NpO6Rb3Sr2 in C2/m, No. 12 was studied in r2SCAN+U, where its theoretical band gap equals 1.77 eV.
Within r2SCAN+U+rVV10, RbVI3 in P63cm is found to have a theoretical band gap of 2.83 eV.